First-principles data

We ran PBEsol on Si2Ge3C7 (space group Cm) (remark: doubtful: the cell and its end members may not have kept one structure) and found that its alloy formation enthalpy from the Cm parent compounds Si5C7 and Ge5C7 is 27.07 meV per atom.